DFT results

According to r2SCAN, the (1 0 0) facet of LaNi<sub>2</sub>Al<sub>3</sub> (No. 63) (NiAl-terminated, with NiAl beneath) has a work function of 4.44 eV. According to r²SCAN with HSE06 band edges, an O self-interstitial (O<sub>i</sub>) in BaMgO<sub>2</sub> (No. 129) (in the growth regime where the defect forms most readily) (remark: further charges may be stable) has a formation energy with Fermi level at valence band top (charge 0) of 1.45 eV, a formation energy with Fermi level at valence band top (charge -1) of 3.90 eV and a formation energy with Fermi level at valence band top (charge -2) of 6.57 eV.